α-cristobalite SiO2(101) with a single-silanol density of 4.9 nm⁻², reaction O-AlMe(OH)* + H2O → O-Al(OH)2* + CH4 (co-reactant's ligand exchange; following O-H* + AlMe3 → O-AlMe2* + CH4 and then O-AlMe2* + H2O → O-AlMe(OH)* + CH4; the grafted Al is bonded to one O and one OH of the surface), calculated in a cell of 1.63 square nanometers | HSE06-D3(BJ)//r²SCAN+rVV10 with a CCSD(T) cluster correction (remark: not checked against measurements) | E(separated products) − E(separated reactants) -1.39 eV | ΔE_rxn from separated reactants to products still adsorbed on the surface -1.55 eV | desorption energy of the gaseous byproduct 0.16 eV